Computed values

r²SCAN with semicore states predicts that an In atom (bonded to 6 O at 2.16 to 2.25 Å) in non-crystalline In–Ga–Zn oxide with [In]:[Ga]:[Zn] = 4:2:3 (non-defective cell, melt-quench realization 5) (remark: such values missed their lab check, which had only other elements; a learned potential made the glass) has a ¹¹⁵In nuclear quadrupole coupling constant (C_Q) of -105 MHz.
LAK on r²SCAN geometries gives an In atom (bonded to 6 O; 3.48 Å from the defect) at interstitial H (charge +1; as a hydroxyl; nearest metals In at 2.4 Å, Zn at 2.5 Å, Zn at 2.6 Å, In at 2.6 Å and Ga at 2.7 Å) in amorphous InGaZnO4 (remark: such values missed their lab check, which had only other elements; a learned potential made the glass) a ¹¹⁵In nuclear quadrupole coupling constant (C_Q) of 193 MHz.
r2SCAN meta-GGA predicts that an In atom (bonded to 5 O at 2.07 to 2.19 Å) in non-crystalline In–Ga–Zn oxide with [In]:[Ga]:[Zn] = 2:1:1 (non-defective cell, melt-quench realization 5) (remark: such values missed their lab check, which had only other elements; a learned potential made the glass; the sign means little, as η is near 1) has a ¹¹⁵In nuclear quadrupole coupling constant (C_Q) of -205 MHz and an EFG asymmetry parameter η of 0.96.
HSE06 on r²SCAN geometries predicts that an In atom (bonded to 4 O and 1 H; to 5 O without the defect; 1.93 Å from the defect) at an O vacancy holding one H (charge -1; as H on metal; the missing O was bonded to 2 In and 1 Ga; nearest metals In at 2.0 Å, In at 2.0 Å, In at 3.4 Å, In at 3.4 Å and In at 3.5 Å) in amorphous indium gallium oxide with an atomic In:Ga ratio of 3:1 (remark: such values missed their lab check, which had only other elements; a learned potential made the glass; metals trap two of the electrons, and in HSE06 such forms are almost never as stable as charge +1) has a ¹¹⁵In nuclear quadrupole coupling constant (C_Q) of -118 MHz.
HSE06 on r²SCAN geometries predicts that an In atom (bonded to 6 O at 2.06 to 2.37 Å) in amorphous In-Ga-Zn oxide (In:Ga:Zn = 3:1:1) (defect-free, quenched sample 2) (remark: such values missed their lab check, which had only other elements; a learned potential made the glass) has a ¹¹⁵In nuclear quadrupole coupling constant (C_Q) of -320 MHz.
HSE06 on r²SCAN geometries predicts that an In atom (bonded to 6 O at 2.04 to 2.41 Å) (the lower in coupling of 2 such) in non-crystalline In–Ga–Zn oxide with [In]:[Ga]:[Zn] = 5:1:3 (non-defective cell, melt-quench realization 4) (remark: such values missed their lab check, which had only other elements; a learned potential made the glass) has a ¹¹⁵In nuclear quadrupole coupling constant (C_Q) of -372 MHz.
HSE06 on r²SCAN geometries predicts that an In atom (bonded to 6 O at 2.10 to 2.36 Å) in amorphous indium gallium oxide with an atomic In:Ga ratio of 1:1 (non-defective cell, melt-quench realization 4) (remark: such values missed their lab check, which had only other elements; a learned potential made the glass) has a ¹¹⁵In nuclear quadrupole coupling constant (C_Q) of -189 MHz.
r2SCAN meta-GGA predicts that an In atom (bonded to 6 O; 3.87 Å from the defect) at an O vacancy (charge 0; the missing O was bonded to 3 In and 1 Zn; nearest metals In at 1.8 Å, Zn at 2.4 Å, In at 2.6 Å, In at 2.7 Å and In at 3.0 Å) in amorphous indium zinc oxide with an atomic In:Zn ratio of 5:1 (remark: such values missed their lab check, which had only other elements; a learned potential made the glass; it may ionize in a larger cell) has a ¹¹⁵In nuclear quadrupole coupling constant (C_Q) of 229 MHz and an EFG asymmetry parameter η of 0.47.